With DFT (PBE), we obtain for LaTe2 (Pnma) a net magnetic moment μ of 0.00 μ_B/atom.